Calculated properties

interstitial Zn near the interface of amorphous Al2O3 on amorphous InGaZn4O7, 1.9 Å into the amorphous InGaZn4O7 from interface 1, bonded to 4 O at charge +2
functional: HISS
remark: one site in one model; shallow levels aren't counted; includes a wider rearrangement of the stack; the defect moves or rebonds away from this site
most stable charge state over the full EF range of the a-InGaZn₄O₇ bandgap: 2 e